bare (110) face of tungsten, reaction Hf(NMe2)4 → C8H23HfN4* + H* (by C-H scission; Hf(NMe2)4 = tetrakis(dimethylamido)hafnium) at a full inhibitor layer of butyl(dimethylamino)dimethylsilane (bound by SiMe2(nBu)(NMe2) → SiC8H20N* + ½ H2; 2.0 per nm²), less one molecule per cell,, 1.48 nm² cell, gas at 10 Pa
functional: transition-state theory on r2SCAN+rVV10
remark: not checked against measurements; other bonds change too; with estimated vibrations
log10(k_rev/s⁻¹) at 250 °C: -1.5